Calculated properties

Bi$_2$(SO$_4$)(TeO$_3$)$_2$ [C2/c, monoclinic] by r²SCAN -> avg. Bader charge (Bi) 2.10 e, avg. Bader charge (Te) 2.40 e, avg. Bader charge (S) 4.05 e, avg. Bader charge (O) -1.31 e
BaSm$_2$S$_4$ [Pnma, orthorhombic] by r²SCAN+rVV10 -> avg. Bader charge (Ba) 1.49 e, avg. Bader charge (Sm) 1.96 e, avg. Bader charge (S) -1.35 e
AgSn$_2$As$_3$ [Cc, monoclinic] by r²SCAN+rVV10 -> avg. Bader charge (Ag) 0.10 e, avg. Bader charge (Sn) 0.79 e, avg. Bader charge (As) -0.56 e
CaY3Si8 [P-4m2] by r²SCAN -> avg. Bader charge (Ca) 1.35 e, avg. Bader charge (Y) 1.64 e, avg. Bader charge (Si) -0.78 e